Simulation summary

Task: estimate the r²SCAN on r²SCAN+rVV10 geometries result for a C atom (bonded to H, 2 C and Hf; one of 10 alike) of intact adsorbed HfCp2Cl2 on monoclinic HfO$_{2}$($\bar{1}$11) hydroxylated to 2.3 bridged and 2.3 terminal OH groups/nm² (adsorption density 0.76 nm⁻²).
Answer: ground-state QTAIM charge of C -0.22 e, final-state partial charge on C from Bader analysis, including the charge of the core hole -1.30 e, ΔN$_{Bader}$ of the adsorbate (core-hole state minus ground state, overestimates charge transfer) 0.12 and difference between the highest and lowest initial-state C 1s shifts of like atoms 0.19 eV

Q: What does r²SCAN+rVV10 give for h-BN-like Al$_{0.75}$Sc$_{0.25}$N with 6.25% Si and 2.08% compensating vacancies on the cation sublattice, constrained to be planar (epitaxial constraint: wurtzite-phase (0001), biaxial strain -3%, single quasirandom configuration, Al$_{32}$Sc$_{12}$Si$_{3}$N$_{48}$) (remark: not checked against measurements)?
A: The energy relative to the wurtzite film is 493.1 meV per formula unit.

Task: estimate the PBEsol on HSE06 geometries result for an O vacancy with added N (charge +1; 2.2 Å into the amorphous InGaZnO4 from the interface; nearest its centre are N at 0.0 Å, O at 1.4 Å and Ga at 1.9 Å) in a stack of model 2 of an amorphous SiO$_{2}$ film on amorphous InGaZnO$_{4}$ (remark: atoms' shifts narrowly missed their lab check; one small model of the interface; includes a wider rearrangement of the stack; atoms move off their sites).
Answer: initial-state contribution to the defect-induced O 1s binding-energy shift of an atom 3.3 Å from the defect's center 0.42 eV and defect-induced initial-state O 1s binding-energy shift averaged over 2 atoms 3.4 Å from the defect center 0.23 eV

Q: What does r²SCAN+rVV10 give for AbBcBbA BcCaCcB-stacked bilayer MoSi$_{2}$N$_{4}$ with parallel layer orientation (out-of-plane pressure of 1 GPa, stacking labeled bottom to top, anions in uppercase) (remark: not checked against measurements)?
A: The spacing of the atomic planes bounding the van der Waals gap is 2.911 angstrom, the Δφ (electrostatic potential in vacuum, above minus below) is 159.4 mV, the rigid-layer shear (C) mode frequency is 20.7 cm⁻¹, the rigid-layer breathing mode frequency is 39.1 cm⁻¹, the V$_{top}$ − V$_{bottom}$ (mean electrostatic potential at each layer's atoms) is 154.9 mV and the areal density of electrons transferred from the bottom to the top layer is -3.32 ×10¹² cm⁻².

Task: estimate the HSE06 ΔSCF on r²SCAN geometries result for a Ga atom (neighbours O at 1.79, 1.87, 1.87 and 2.00 Å; nearest metal In at 3.01 Å; 2.3 Å from the defect) at an O vacancy (charge +2; the missing O was bonded to 1 In and 3 Ga; nearest metals Ga at 2.2 Å, Ga at 2.3 Å, Ga at 2.3 Å, In at 2.7 Å and Ga at 3.0 Å) in amorphous indium gallium oxide with an atomic In:Ga ratio of 1:1 (remark: not checked against measurements; a learned potential made the glass; without the cell's charged background, about 0.2 eV higher per unit of positive charge).
Answer: core-electron binding energy shift ΔCEBE of Ga 2p from the Ga mean in the defect-free film 0.52 eV

Task: estimate the r²SCAN+rVV10 result for the band of the C-H stretch of CH3 bonded to N (the highest in wavenumber of 4 such; one mode per cell) at the reacting site after the step Hf(NMe2)4 → Hf(NMe2)3* + NMe2* on O/Ru(0001) at θ = 1/4 ML, hcp hollow sites, (2×2) (lateral cell size 1.0 nm²) (remark: such values missed their lab check in r2SCAN+rVV10; the product may have lower forms).
Answer: ω$_{harm}$ 3094 cm⁻¹, anharmonic vibrational frequency in the Morse approximation 2967 cm⁻¹ and harmonic band position after H → D exchange 2285 cm⁻¹

Task: estimate the PBEsol + Kubo-Greenwood result for anti-site disordering in Ru$_{2}$Al$_{3}$ in I4/mmm (chemical long-range order 0.90 (1 ordered, 0 random), started with aligned moments, static atoms, averaged over all directions) (remark: not checked against measurements; relaxed without spin).
Answer: spin-up residual resistivity (spin parallel to the initial moments) 400 μΩ cm and residual resistivity ρ_↓ of the spin channel antiparallel to the initial magnetic moments 420 μΩ cm

Q: What does optB88-vdW on rev-vdW-DF2 geometries give for an ordered monolayer of the amine C4H11N (R-NH2 → RNH2*, R = butyl) on bare tetragonal SrTiO3(001), SrO-ended (remark: not checked against measurements; a small difference, which magnifies errors)?
A: The grafting energy per additional molecule between grafting densities of 3.30 and 4.95 nm⁻² (negative = favourable) is -1.1 eV.

Q: What does PBEsol on r²SCAN geometries give for a substitutional Hf impurity at the Si site (HfSi) in iridium monosilicide in Pnma (chemical potentials bounded by the elemental phases or spontaneous vacancy formation, competing compounds not considered) (remark: not checked against measurements)?
A: The dissolution energy of Hf from bulk Hf (Ir-rich) is -0.57 eV and the dissolution energy of Hf from bulk Hf (Si-rich) is 0.89 eV.

Q: What does GGA-PBEsol give for NaTaO$_{3}$ crystallized in a perovskite lattice ((110) epilayer, -2% equibiaxial strain, Pnma) (remark: not checked against measurements)?
A: The strain energy referenced to the fully relaxed, stress-free cell is 32.2 meV per formula unit and the average in-plane stress σ$_{avg}$ (> 0 for tension) is -5.0 GPa.

Task: estimate the harmonic transition-state theory on RPBE//rev-vdW-DF2 result for the reaction ScBr* + H* → Sc* + HBr* on Sc/Si-terminated ScSi(010) (axes c < a < b) (remark: the path's real top is probably higher; only an estimate, as no saddle converged).
Answer: log10 of the backward rate constant in site⁻¹ s⁻¹ at 300 °C and unit coverages 12.9

Task: estimate the PBEsol on HSE06 geometries result for the S-vacancy pair (SC–VC) in cubic diamond (carbon) (charge -1, spin 1/2, about D3d symmetry, nucleus: C with 4 C at 1.54 to 1.55 Å, 3.18 Å from the atom with the most spin, mean of 6 alike).
Answer: isotropic ¹³C hyperfine coupling constant 7.52 MHz, dipolar ¹³C hyperfine coupling constant T (A∥ = a$_{iso}$ + 2T) 0.47 MHz and local spin population from Voronoi analysis 0.004 electrons

Q: What does ωB97X-D3(BJ) give for the product complex of the gas-phase ligand exchange MoO2I2 + Al(N(CH3)2)3 → MoO2(N(CH3)2)I + Al(N(CH3)2)2I (spin multiplicity 1)?
A: The Al-I bond distance (bond that forms during the reaction) is 2.49 angstrom and the MBO(Al–I) for the bond formed during the reaction is 1.10.

Task: estimate the r²SCAN result for Mo_Al at the Σ5 (310)[001] STGB in L1₂ Al$_{3}$Sc (Al substitutional site, 2.5 Å off the boundary plane, 1 solute/1.06 nm²) (remark: not checked against measurements).
Answer: segregation energy relative to a substitutional site in bulk Al$_{3}$Sc (negative = favorable segregation) -1.03 eV

Task: estimate the r²SCAN result for a substitutional Tc impurity at the Zr site (TcZr) in m-zirconium oxide (net spin moment: 2 μB for charge -3, 1 μB for charge -4, metastable defect configuration for charge -4) (remark: one charge is never the lowest (negative U); the spin is unsure; one charge would lose its carrier to a band; such values missed their lab check).
Answer: structural relaxation energy of the q = -3 state from the atomic positions of the q = -4 state 1.26 eV, dimensionless Huang–Rhys coupling constant S for the defect relaxing in charge state -3 from its charge -4 geometry 42, effective vibrational energy ħΩ of the charge -3 state along the -3/-4 configuration coordinate 25 meV and effective vibrational energy ħΩ of the charge -4 state along the -3/-4 configuration coordinate 25 meV

Task: estimate the r²SCAN result for a Si dangling-bond site backed by three N and substituted with As, near the interface of Si$_{3}$N$_{4}$ on the polar orientations of Al$_{0.25}$Ga$_{0.75}$N (amorphous Si$_{3}$N$_{4}$ on Al$_{0.25}$Ga$_{0.75}$N(000$\bar{1}$) (N face), interface no. 2, 5.1 Å from the interface into the Si$_{3}$N$_{4}$) (remark: one site in one model; one charge is only metastable; the same calculation in HSE06 missed its lab check).
Answer: E(-1/-2) − E$_{V}$, with E$_{V}$ of Al$_{0.25}$Ga$_{0.75}$N 3.00 eV

Task: estimate the r²SCAN + transition-state theory with a kT/h prefactor result for germanium dangling bond with two Ge neighbors and one O neighbor, near the interface between Ge(001) and Al$_{2}$O$_{3}$ (0.3 Å into the Ge from interface 2, the lower (001) face of Ge against Al2O3, total charge 0, reaction: Ge-H → H in one of that atom's back bonds) (remark: one path at one site in one model; the products have a lower arrangement; not checked against measurements).
Answer: base-10 logarithm of the reverse rate constant (s⁻¹) including zero-point energy at 125 °C 9.6 and base-10 logarithm of the reverse rate constant (s⁻¹) including zero-point energy at 400 °C 11.2

Q: What does r²SCAN+rVV10 give for a surface Cu atom (bonded to 7 Cu, and to Cl of the adsorbate; 0.1 Å above the adsorbate-free surface's top heavy atom; one of 4 alike) beside the adsorbed product of the step MoCl5 → MoCl4* + Cl* on pristine Cu(110) (adsorption density 0.93 nm⁻²) (remark: the product may have lower forms)?
A: The shortest Cu–Cu bond length is 2.48 angstrom, the d$_{max}$(Cu–Cu) is 2.55 angstrom and the interatomic distance of the Cu-Cl bond (substrate to adsorbate) is 2.45 angstrom.

Q: What does DD-RSH-CAM give for a substitutional Ge impurity at the Zn site (GeZn) in ordered Mg$_{0.125}$Zn$_{0.875}$Se in F$\bar{4}$3m (ordered alloy, Wyckoff position 4b, coordinated by 4 Se at an average distance of 2.47 Å)?
A: The no-phonon line energy for electron trapping by the defect in charge state +2 is 1.67 eV, the reorganisation energy λ for electron capture by a centre of charge +2 is 0.64 eV, the average phonon energy ⟨ħω⟩ for electron trapping at a defect of charge +2 is 24 meV, the lower-bound Huang-Rhys factor for capture of an electron by the defect with charge +2 is 26.5, the classical activation energy for non-radiative electron capture by a centre of charge +2 is 0.41 eV and the peak photon energy emitted if electron capture by the +2 charge state is radiative is 1.03 eV.

Task: estimate the rev-vdW-DF2 result for a 6-atom tantalum cluster adsorbed on the α-cristobalite SiO$_{2}$(101) surface bearing 2.4 trimethylsiloxy and 2.4 OH groups per nm² (lowest-energy geometry found, no chemical reaction with the support) (remark: the same calculation in r2SCAN+rVV10 missed its lab check; may include a change of the surface itself; an atom lies within the surface; rests on an intact structure that is metastable against reacting with the surface).
Answer: energy per metal atom referenced to the bulk phase of the metal 3.00 eV, mean adsorption energy per atom relative to free atoms (positive = exothermic) 5.25 eV, splitting energy into 4-atom + 2-atom adsorbed clusters 6.44 eV and splitting energy into 3-atom + 3-atom adsorbed clusters 7.05 eV

Task: estimate the r²SCAN ΔSCF result for the Ca-F pair (CaGa–FN) in gallium mononitride (charge -1, atom: N with 3 Ga at 1.87 to 1.90 Å and 1 Ca at 2.26 Å, 2.3 Å from the defect) (remark: such values missed their lab check).
Answer: change in nitrogen 1s binding energy from its perfect-crystal value -1.30 eV, initial-state N 1s binding-energy shift with respect to the pristine crystal -1.40 eV and core-hole screening component of the nitrogen 1s XPS chemical shift vs. the defect-free crystal 0.10 eV

Q: What does HSE give for the B-Si pair (BSi–SiHf) in hafnium(IV) silicate in I4$_{1}$/amd (charge -2, spin 1/2, about Cs symmetry, nucleus: O with 1 B at 1.54 Å, 1 Si at 1.75 Å and 1 Hf at 2.20 Å, 1.75 Å from the atom with the most spin, mean of 2 alike)?
A: The ¹⁷O HFC principal value A$_{ii}$ (lowest in magnitude) is -9.51 MHz, the ¹⁷O A-tensor eigenvalue of intermediate magnitude is -9.83 MHz, the ¹⁷O HFC principal value A$_{ii}$ (greatest in magnitude) is -27.0 MHz and the core-polarisation term of the isotropic ¹⁷O HFCC is 4.17 MHz.

Q: What does r²SCAN with a full core hole give for an O atom (neighbours Ga at 1.84 Å (which has 4 O), Ga at 1.90 Å (5 O), In at 2.13 Å (5 O)) in amorphous indium gallium oxide with an atomic In:Ga ratio of 1:5 (no defects, quench #5, broadening = 1 eV, energy calibrated to expt. ZnO peak) (remark: such values missed their lab check; a learned potential made the glass)?
A: The photon energy at which the O K-edge absorption cross section first reaches 0.25 Mb is 532.70 eV, the absorption-weighted mean photon energy ⟨E⟩ at the O K edge from 528 to 548 eV is 538.29 eV, the photon energy of the 1st of 2 absorption maxima at the oxygen K edge is 534.6 eV and the O K-edge absorption peak energy (2nd of 2 peaks) is 536.3 eV.

Task: estimate the r²SCAN+rVV10 result for a C atom (in C4FeO4; bonded to O and Fe; C-O 1.15 Å, C-Fe 1.75 Å; one of 2 alike) of the adsorbed product of the step Fe(CO)5 → Fe(CO)4* + CO on hydroxyl-terminated α-Al$_{2}$O$_{3}$(0001) at a bridging OH coverage of 15.3 nm⁻² (adsorption density 0.73 nm⁻²) (remark: the product may have lower forms).
Answer: vertical distance above the highest heavy atom of the adsorbate-free surface 3.1 angstrom